ωB97X-D3(BJ) predicts that the gas-phase reaction C6H5NH2 + cyclo[NHSiH2NHSiH2] → C6H5NHSiH2NHSiH2NH2 (second reactant: a molecular model of a silazane ring of two Si; surface modeled: silicon nitride) has a d(H–N) of the broken bond in the product of 3.79 Å, a H-N Mayer BO (cleaved bond, product) of 0.00, a newly formed H–N bond distance in the product of 1.01 Å, a Mayer bond order of the new H-N bond in the product of 0.94, a newly formed Si–N bond distance in the product of 1.74 Å and a Mayer bond order of the new Si-N bond in the product of 1.09.
ωB97X-D3(BJ) gives the transition state of the gas-phase silylation Ti(N(CH3)2)4 + SiH4 → Ti(N(CH3)2)3(SiH3) + HN(CH3)2 (reaction path with 2S+1 = 1) a H···N separation in the nascent bond of 1.10 Å and a forming-bond H-N Mayer BO of 0.66.
ωB97X-D3(BJ) gives the product complex of the gas-phase reaction Zr(N(CH3)2)4 + Si(NH2)4 → Zr(NHSi(NH2)3)(N(CH3)2)3 + HN(CH3)2 (singlet; second reactant: a molecular model of an amino group; surface modeled: silicon nitride) a d(H–N) for the bond formed by the reaction of 1.01 Å and a Mayer bond index of the H-N bond that the reaction creates of 0.93.
ωB97X-D3(BJ) gives the product complex of the gas-phase protolysis Ta((CH3)3CN)(N(CH3)2)3 + HCl → Ta((CH3)3CN)(N(CH3)2)2Cl + HN(CH3)2 (multiplicity: singlet) a d(H–N) for the bond formed by the reaction of 1.02 Å and a Mayer bond index of the H-N bond that the reaction creates of 0.94.
ωB97X-D3(BJ) gives the gas-phase reaction RuO4 + Si(NH2)4 → RuO3(NHSi(NH2)3)(OH) (second reactant: a molecular model of an amino group; surface modeled: silicon nitride) (remark: a species has a lower, rearranged form) a d(H–N) of the broken bond in the product of 3.07 Å, a H-N Mayer BO (cleaved bond, product) of 0.00, a newly formed Ru–N bond distance in the product of 1.89 Å, a Mayer bond order of the new Ru-N bond in the product of 1.07, a newly formed H–O bond distance in the product of 0.97 Å and a Mayer bond order of the new H-O bond in the product of 0.95.
ωB97X-D3(BJ) predicts that the transition state of the gas-phase addition Ta((CH3)3CN)(N(CH3)2)3 + NH3 → Ta((CH3)3CNH)(N(CH3)2)3(NH2) (reaction path with 2S+1 = 1) has a length of the breaking H–N bond of 1.34 Å, a Mayer bond order (MBO) of the H–N bond being broken of 0.40, a Ta···N separation in the nascent bond of 2.33 Å, a forming-bond Ta-N Mayer BO of 0.62, a H···N separation in the nascent bond of 1.27 Å and a forming-bond H-N Mayer BO of 0.41.
ωB97X-D3(BJ) predicts that the reactant complex of the gas-phase reaction HN(CH3)2 + SiF(OSiH3)3 → HF + Si(OSiH3)3(N(CH3)2) (singlet; second reactant: a molecular model of a fluoride; surface modeled: silica) has a H–N distance (bond broken in the reaction) of 1.02 Å, a bond order (Mayer) of the H–N bond broken on going from reactants to products of 0.95, a Si–F distance (bond broken in the reaction) of 1.63 Å, a bond order (Mayer) of the Si–F bond broken on going from reactants to products of 1.02, a d(H–F) for the bond formed by the reaction of 2.53 Å and a Mayer bond index of the H-F bond that the reaction creates of 0.00.
ωB97X-D3(BJ) predicts that the transition state of the gas-phase reaction Si(CH3)3(N(CH3)2) + Si(OH)(NH2)3 → Si(CH3)3(OSi(NH2)3) + HN(CH3)2 (singlet path; second reactant: a molecular model of a silanol on nitride; surface modeled: silicon nitride) has a H···N separation in the nascent bond of 1.07 Å and a forming-bond H-N Mayer BO of 0.77.
ωB97X-D3(BJ) predicts that the gas-phase reaction NH3 + cyclo[CH2SiH2CH2SiH2] → CH3SiH2CH2SiH2NH2 (second reactant: a molecular model of a carbosilane ring of two Si; surface modeled: a low-k organosilicate) has a r(H–N) of the reacting bond in the first reactant of 1.01 Å, a Mayer bond order (MBO) of the reactive H–N bond in the first reactant of 1.00, a reacting Si-C bond distance in reactant 2 of 1.89 Å, a MBO(Si–C) for the reacting bond in the second reactant of 1.03 and a Hirshfeld charge q(Si) at the reaction centre of the second reactant of 0.34 e.
ωB97X-D3(BJ) gives the product complex of the gas-phase protolysis Cu(Me-amd) + HCOOH → Cu(HCOO) + HMe-amd (singlet; HMe-amd: N,N'-dimethylacetamidine, Me-amd: N,N'-dimethylacetamidinate) a d(H–N) for the bond formed by the reaction of 1.03 Å and a Mayer bond index of the H-N bond that the reaction creates of 0.93.
ωB97X-D3(BJ) predicts that the gas-phase reaction HN(CH3)2 + cyclo[CH2SiH2CH2SiH2] → CH3N(CH3)SiH2CH2SiH2CH3 (second reactant: a molecular model of a carbosilane ring of two Si; surface modeled: a low-k organosilicate) has a d(H–N) of the broken bond in the product of 4.30 Å, a H-N Mayer BO (cleaved bond, product) of 0.00, a newly formed H–C bond distance in the product of 1.10 Å, a Mayer bond order of the new H-C bond in the product of 0.93, a newly formed Si–N bond distance in the product of 1.72 Å and a Mayer bond order of the new Si-N bond in the product of 1.07.
ωB97X-D3(BJ) gives the [C6H5NH2···Si(OH)(OSiH3)3]‡ transition state on the gas-phase pathway to H2O + Si(OSiH3)3(NHC6H5) (singlet path; second reactant: a molecular model of a lone silanol; surface modeled: silica) a length of the breaking H–N bond of 1.27 Å, a Mayer bond order (MBO) of the H–N bond being broken of 0.43, a length of the breaking Si–O bond of 2.00 Å, a Mayer bond order (MBO) of the Si–O bond being broken of 0.69, a H···O separation in the nascent bond of 1.23 Å and a forming-bond H-O Mayer BO of 0.48.
ωB97X-D3(BJ) predicts that the saddle point for the gas-phase MoO2I2 + NH3 → MoO(NH2)(OH)I2 addition (reaction path with 2S+1 = 1) has a length of the breaking H–N bond of 1.43 Å, a Mayer bond order (MBO) of the H–N bond being broken of 0.29, a Mo···N separation in the nascent bond of 2.16 Å, a forming-bond Mo-N Mayer BO of 0.81, a H···O separation in the nascent bond of 1.11 Å and a forming-bond H-O Mayer BO of 0.61.
ωB97X-D3(BJ) gives the transition state of the gas-phase reaction RuO4 + SiH3NHSiH3 → RuO3(N(SiH3)2)(OH) (singlet path; second reactant: a molecular model of an imide bridge; surface modeled: silicon nitride) (remark: spin-contaminated) a length of the breaking H–N bond of 1.34 Å, a Mayer bond order (MBO) of the H–N bond being broken of 0.36, a Ru···N separation in the nascent bond of 2.24 Å, a forming-bond Ru-N Mayer BO of 0.57, a H···O separation in the nascent bond of 1.16 Å and a forming-bond H-O Mayer BO of 0.58.
ωB97X-D3(BJ) gives the reactant complex of the gas-phase reaction Si(CH3)3(N(CH3)2) + SiF(OH)(OSiH3)2 → Si(CH3)3(OSiF(OSiH3)2) + HN(CH3)2 (singlet; second reactant: a molecular model of a silanol beside a fluoride; surface modeled: silica) a d(H–N) for the bond formed by the reaction of 1.70 Å and a Mayer bond index of the H-N bond that the reaction creates of 0.12.
ωB97X-D3(BJ) gives the transition state of the gas-phase reaction Si(CH3)2(N(CH3)2)2 + SiH(OSiH3)3 → Si(CH3)2(N(CH3)2)(Si(OSiH3)3) + HN(CH3)2 (singlet path; second reactant: a molecular model of a hydride; surface modeled: silica) a H···N separation in the nascent bond of 1.03 Å and a forming-bond H-N Mayer BO of 0.84.
ωB97X-D3(BJ) gives the saddle point for the gas-phase MoO2I2 + NH3 → Mo(NH2O)(OH)I2 addition (on the triplet potential energy surface, elementary step 1 of 2) a H–N distance (bond broken in the reaction) of 1.01 Å, a bond order (Mayer) of the H–N bond broken on going from reactants to products of 0.97, a d(H–O) for the bond formed by the reaction of 2.15 Å, a Mayer bond index of the H-O bond that the reaction creates of 0.00, a d(N–O) for the bond formed by the reaction of 4.14 Å and a Mayer bond index of the N-O bond that the reaction creates of 0.00.
ωB97X-D3(BJ) gives the transition state of the gas-phase reaction Si(CH3)3(NHSi(CH3)3) + B(OH)(OSiH3)2 → Si(CH3)3(OB(OSiH3)2) + Si(CH3)3(NH2) (singlet path; second reactant: a molecular model of boron's hydroxyl; surface modeled: silica) a H···N separation in the nascent bond of 1.05 Å and a forming-bond H-N Mayer BO of 0.84.
ωB97X-D3(BJ) gives the transition state of the gas-phase reaction MoOF4 + Si(NH2)4 → Mo(NHSi(NH2)3)(OH)F4 (singlet path; second reactant: a molecular model of an amino group; surface modeled: silicon nitride) (remark: another of the model's groups binds in the highest saddle, which may lie too low) a length of the breaking H–N bond of 1.45 Å, a Mayer bond order (MBO) of the H–N bond being broken of 0.25, a Mo···N separation in the nascent bond of 2.21 Å, a forming-bond Mo-N Mayer BO of 0.71, a H···O separation in the nascent bond of 1.10 Å and a forming-bond H-O Mayer BO of 0.65.
ωB97X-D3(BJ) predicts that the gas-phase proton-transfer reaction SiH3N(CH3)2 + HCOOH → SiH3OCHO + HN(CH3)2 has a length of the newly formed H–N bond in the second product of 1.01 Å and a BO_Mayer(H–N) of the new bond in product 2 of 0.98.
ωB97X-D3(BJ) predicts that the reactant complex of the gas-phase protolysis Nb((CH3)3CN)(N(CH3)2)3 + HCOOH → Nb((CH3)3CN)(N(CH3)2)2(HCOO) + HN(CH3)2 (multiplicity: singlet) has a d(H–N) for the bond formed by the reaction of 1.58 Å and a Mayer bond index of the H-N bond that the reaction creates of 0.18.
ωB97X-D3(BJ) predicts that the gas-phase reaction Hf(N(CH3)2)3Cp + Si(NH2)4 → Hf(NHSi(NH2)3)(N(CH3)2)2Cp + HN(CH3)2 (second reactant: a molecular model of an amino group; surface modeled: silicon nitride) has a length of the newly formed H–N bond in the second product of 1.01 Å and a BO_Mayer(H–N) of the new bond in product 2 of 0.98.
ωB97X-D3(BJ) predicts that the reactant complex of the gas-phase reaction Ru(tmm)(CO)2 + Si(NH2)(OSiH3)3 → RuH(NHSi(OSiH3)3)(tmm)(CO)2 (singlet; second reactant: a molecular model of an amino group on oxide; surface modeled: silicon oxynitride; tmm: trimethylenemethane) has a H–N distance (bond broken in the reaction) of 1.02 Å, a bond order (Mayer) of the H–N bond broken on going from reactants to products of 0.91, a d(Ru–H) for the bond formed by the reaction of 2.68 Å, a Mayer bond index of the Ru-H bond that the reaction creates of 0.03, a d(Ru–N) for the bond formed by the reaction of 2.23 Å and a Mayer bond index of the Ru-N bond that the reaction creates of 0.36.
ωB97X-D3(BJ) gives the transition state of the gas-phase reaction MoO2Br2 + SiH3NHSiH3 → MoO(N(SiH3)2)(OH)Br2 (singlet path; second reactant: a molecular model of an imide bridge; surface modeled: silicon nitride) a length of the breaking H–N bond of 1.41 Å, a Mayer bond order (MBO) of the H–N bond being broken of 0.28, a Mo···N separation in the nascent bond of 2.17 Å, a forming-bond Mo-N Mayer BO of 0.65, a H···O separation in the nascent bond of 1.12 Å and a forming-bond H-O Mayer BO of 0.61.
ωB97X-D3(BJ) predicts that the gas-phase reaction MoOF4 + cyclo[NHSiH2NHSiH2] → MoO(cyclo[NSiH2NHSiH2])F3 + HF (second reactant: a molecular model of a silazane ring of two Si; surface modeled: silicon nitride) (remark: a structure keeps a stray imaginary mode) has a reacting H-N bond distance in reactant 2 of 1.00 Å and a MBO(H–N) for the reacting bond in the second reactant of 0.96.
ωB97X-D3(BJ) gives the product complex of the gas-phase silylation Cu(iPr-amd) + SiH4 → Cu(SiH3) + HiPr-amd (singlet; HiPr-amd: N,N'-diisopropylacetamidine, iPr-amd: N,N'-diisopropylacetamidinate) a d(H–N) for the bond formed by the reaction of 1.01 Å and a Mayer bond index of the H-N bond that the reaction creates of 0.98.
ωB97X-D3(BJ) gives the reactant complex of the gas-phase reaction Ru(cyclo[CHCHCHCHN])(EtCp) + Si(NH2)4 → Ru(NHSi(NH2)3)(EtCp) + cyclo[CHCHCHCHNH] (singlet; second reactant: a molecular model of an amino group; surface modeled: silicon nitride) a d(H–N) for the bond formed by the reaction of 2.24 Å and a Mayer bond index of the H-N bond that the reaction creates of 0.02.
ωB97X-D3(BJ) predicts that the gas-phase reaction Ru(C2H5)Cp(CO) + SiH3NHSiH3 → RuH(N(SiH3)2)(C2H5)Cp(CO) (second reactant: a molecular model of an imide bridge; surface modeled: silicon nitride) (remark: a species has a lower, rearranged form) has a d(H–N) of the broken bond in the product of 2.24 Å, a H-N Mayer BO (cleaved bond, product) of 0.00, a newly formed Ru–H bond distance in the product of 1.57 Å, a Mayer bond order of the new Ru-H bond in the product of 0.79, a newly formed Ru–N bond distance in the product of 2.11 Å and a Mayer bond order of the new Ru-N bond in the product of 0.57.
ωB97X-D3(BJ) predicts that the pre-addition complex of WO2Cl2 with NH3 en route to WO(NH2)(OH)Cl2 in the gas phase (multiplicity: singlet) has a H–N distance (bond broken in the reaction) of 1.02 Å, a bond order (Mayer) of the H–N bond broken on going from reactants to products of 0.96, a d(W–N) for the bond formed by the reaction of 2.27 Å, a Mayer bond index of the W-N bond that the reaction creates of 0.45, a d(H–O) for the bond formed by the reaction of 2.80 Å and a Mayer bond index of the H-O bond that the reaction creates of 0.00.
ωB97X-D3(BJ) gives the post-reaction complex in the gas-phase reaction of NH3 with Si(OCH3)(OSiH3)3 to give CH3OH and Si(NH2)(OSiH3)3 (singlet; second reactant: a molecular model of a methoxy group; surface modeled: silica) a H–N distance (bond broken in the reaction) of 2.02 Å, a bond order (Mayer) of the H–N bond broken on going from reactants to products of 0.05, a Si–O distance (bond broken in the reaction) of 3.04 Å, a bond order (Mayer) of the Si–O bond broken on going from reactants to products of 0.04, a d(H–O) for the bond formed by the reaction of 0.97 Å and a Mayer bond index of the H-O bond that the reaction creates of 0.92.